Simulation summary

compound  symmetry  system  theory  remark  result
Hf5Sn4  P63/mcm, hexagonal  r²SCAN geometry  DFT (r2SCAN)  -  areal ballistic conductance for transport normal to the (0001) plane 0.430 ×10¹⁵ S/m²; areal ballistic conductance for transport normal to the (10-10) plane 0.258 ×10¹⁵ S/m²; areal ballistic conductance for transport normal to the (11-20) plane 0.262 ×10¹⁵ S/m²; areal ballistic conductance for transport normal to the (10-11) plane 0.384 ×10¹⁵ S/m²
diamond cubic Si  -  point defect Tc_i, charge 0, spin 1/2, about D2d symmetry, nucleus: Si with 4 Si at 2.36 Å, 6.08 Å from the atom with the most spin, mean of 8 alike  PBEsol on HSE06 geometries  not a gapped ground state in this method; sensitive to the k-mesh; the isotropic part lacks core polarization  A_iso(²⁹Si) -5.59 MHz; anisotropic HF interaction constant b for ²⁹Si (defined by A∥ = a + 2b) -0.48 MHz
ZrO2 on Al2O3 (both amorphous)  -  O atom (bonded to 1 H at 0.98 Å and 2 Al at 1.77 to 1.92 Å; bonded to the added H; 2.6 Å into the amorphous Al2O3 from the interface) at interstitial H (charge +1; 1.6 Å into the amorphous Al2O3 from the interface) in a stack  r²SCAN ΔSCF on HSE06 geometries  atoms' shifts narrowly missed their lab check; one small model of the interface; includes this model's interface dipole  oxygen 1s binding energy minus its average over the interior of the amorphous ZrO2 lacking the defect 2.81 eV
pristine Mo(110)  -  reaction Mo(NMe2)4 → C8H23MoN4* + H* (by C-H scission; Mo(NMe2)4 = tetrakis(dimethylamido)molybdenum) at a full inhibitor layer of aniline (bound by aniline → C6H6N* + ½ H2; 2.6 per nm²), surface cell area 1.54 nm², p = 10 Pa  transition-state theory on rev-vdW-DF2//r²SCAN+rVV10  not checked against measurements; an unconfirmed saddle; assumes that the H is carried off; other bonds change too; the inhibitors move aside, over an unknown barrier; with estimated vibrations  log₁₀ of the net reaction rate per surface site (s⁻¹) at 150 °C, side reactions ignored -20.2; log₁₀ of the net reaction rate per surface site (s⁻¹) at 250 °C, side reactions ignored -17.4; log₁₀ of the net reaction rate per surface site (s⁻¹) at 350 °C, side reactions ignored -15.4
step Al(N(CH3)3)* → Al* + N(CH3)3* on the (110) face of IrAl, Al/Ir-terminated  -  -  RPBE//rev-vdW-DF2  this method puts whole depositions too far uphill  reaction energy for separately adsorbed reactants and products 0.79 eV
β-Si3N4  -  point defect Cd_Si, charge-state-specific ground-state geometry  hybrid DFT (HSE06)  the spin is unsure; the supercell may bias an open shell's anisotropy; not checked against measurements  Fermi level above E_V at which the stable charge state changes between 0 and -1, for a hydrostatic volume change of -1.5% 0.709 eV; Fermi level above E_V at which the stable charge state changes between 0 and -1, for a hydrostatic volume change of +1.5% 0.710 eV; (0/-1) charge transition level above the VBM at -2% biaxial strain in the (001) plane 0.727 eV; (0/-1) charge transition level above the VBM at +2% biaxial strain in the (001) plane 0.701 eV; thermodynamic transition level (0/-1) relative to the valence band maximum, uniaxial stress along [100] giving -1% strain, energetically preferred orientation 0.710 eV; thermodynamic transition level (0/-1) relative to the valence band maximum, uniaxial stress along [100] giving +1% strain, energetically preferred orientation 0.746 eV
amorphous In-Ga-Zn oxide (In:Ga:Zn = 1:1:4)  -  O atom (bonded to 1 Ga and 2 Zn; 3.83 Å from the defect) at an O vacancy holding one H (charge +1; as H on metal; the missing O was bonded to 4 Zn; nearest metals Zn at 2.0 Å, Zn at 2.0 Å, Zn at 2.0 Å, Zn at 3.0 Å and Zn at 3.4 Å)  HSE06 on r²SCAN geometries  such values missed their lab check; a learned potential made the glass  C_Q(¹⁷O) 5.23 MHz
AlN  P63mc, hexagonal  wurtzite, uniaxial strain perpendicular to the (11-20) plane, in-plane lattice parameters fixed  DFT (r2SCAN)  past the first instability in r2SCAN  minimum phonon frequency over q-points commensurate with a small supercell at a tensile strain of 24% (excluding acoustic modes at Γ, imaginary given as negative) 3.30 THz
gaseous CF3OO⁺  -  triplet, in loosely held pieces, cation of: trifluoromethylperoxyl radical  ωB97X-D3(BJ)  -  minimum Hirshfeld atomic spin population ρ_s(O) 0.89; maximum Hirshfeld spin population on a single O atom 1.08
AbA BcB AbA BcB polytype of 4-layer WS2  -  planes listed from the bottom, A/B/C for anions, doped via symmetric top and back gates, Fermi-Dirac smearing of 300 K, atomic coordinates frozen  DFT-LDA  not checked against measurements  fractional carrier population of layer 1 from the bottom at a p-type doping of 3×10¹³ cm⁻² 0.15; fractional carrier population of layer 2 from the bottom at a p-type doping of 3×10¹³ cm⁻² 0.37; fractional carrier population of layer 3 from the bottom at a p-type doping of 3×10¹³ cm⁻² 0.33; fractional carrier population of layer 4 from the bottom at a p-type doping of 3×10¹³ cm⁻² 0.16; fractional carrier population of layer 1 from the bottom at a p-type doping of 1×10¹³ cm⁻² 0.12; fractional carrier population of layer 2 from the bottom at a p-type doping of 1×10¹³ cm⁻² 0.41
amorphous In-Ga oxide (In:Ga = 1:5)  -  Ga atom (bonded to 4 O; to 5 O without the defect; 3.90 Å from the defect) at interstitial H (charge -1; as H on metal; nearest metals Ga at 1.7 Å, In at 2.3 Å, Ga at 2.5 Å, In at 2.8 Å and In at 3.1 Å)  DFT (r2SCAN)  such values missed their lab check; a learned potential made the glass; usually not the lowest form at this charge  quadrupole interaction constant C_Q of the ⁷¹Ga nucleus -27.6 MHz; η (EFG) 0.40
oxygen–silver neutral-atom pair in isolation  -  minimum-energy electronic state among those found  scalar-relativistic r²SCAN  -  ε_HOMO(R = 0.2 Å) -5.74 eV; ε_HOMO(R = 0.25 Å) -5.28 eV; ε_HOMO(R = 0.3 Å) -5.45 eV; ε_HOMO(R = 0.35 Å) -5.67 eV; ε_HOMO(R = 0.4 Å) -5.75 eV; ε_HOMO(R = 0.45 Å) -5.87 eV
the gas-phase dissociative electron attachment e⁻ + TeO2Cl2 → TeOCl2 + O⁻  -  -  ωB97M-V//ωB97X-D3(BJ)  not checked against measurements  thermodynamic energy threshold E_thr at 0 K 0.43 eV
Cl substituting for Ru at the coincidence interface of RuAl(110) with Ti(0001)  -  one solute atom per 1.26 nm², matched at 10:18 surface cells, rotated by 5.3°, Ti strained by -2.2% and -4.2%  DFT (PBEsol)  the same calculation in r2SCAN missed its lab check; an idealized interface, with no sites tried inside the Ti; a lower structure may exist; a lower, rearranged form isn't counted; the conductor would break within itself first  effect of solute on work of separation, per solute atom, Rice-Wang (positive = cohesion-enhancing, negative = embrittling), RuAl-side fracture surface carrying the solute -2.98 eV
cleavage of the Si–H bond in the SiGe cluster model Si(GeH3)2(SiH3)-H by aqueous F⁻  -  3 extra explicit H2O, [etchant] = 1 M, associative pathway  ωB97M-V/SMD//B3LYP-D4  this method missed its lab check  effective activation Gibbs energy at 25 °C (maximum rise above the lowest preceding minimum, reactants included) 130.0 kJ/mol; log10 of the Eyring rate constant per bond (s⁻¹) at 25 °C and 1 M etchant -10.0; Eyring log(k_2/M⁻¹ s⁻¹) per bond at 25 °C and infinite dilution -10.0
SiC  P63mc, hexagonal  interstitial sodium at a double Shockley-type stacking fault on (0001), (6,2) in Zhdanov notation,, 4H host, Zhdanov sequence running toward the Si-terminated surface, +1 charge state, energy zero at its ground-state bulk site on the polar SF's lower-energy side  r²SCAN (VASP)  not checked against measurements; uncertain by about 0.01 eV from the potential step across the fault  defect site energy at a distance of 4.7 Å from the central plane of the fault in the cation-face direction (coordination: 4 Si, 6 C) 2.020 eV; relative defect energy ΔE at a site neighbouring 4 C, 4.7 Å from the fault mid-plane on the anion-face side 1.413 eV; defect site energy at a distance of 12.6 Å from the central plane of the fault in the cation-face direction (coordination: 3 C, 3 Si) 0.259 eV; relative defect energy ΔE at a site neighbouring 4 C, 14.8 Å from the fault mid-plane on the anion-face side 1.392 eV; defect site energy at a distance of 14.8 Å from the central plane of the fault in the cation-face direction (coordination: 4 Si, 6 C) 2.030 eV